DFT results

At the r²SCAN+rVV10 level, Sr-terminated orthorhombic perovskite-structured SrZrO$_3$ (101) with a Zr (0001) overlayer shows a spacing of 2.61 Å.
According to r²SCAN+rVV10, trigonal Ta$_6$CN$_2$ (P312) has an energy of formation of -0.97 eV per atom.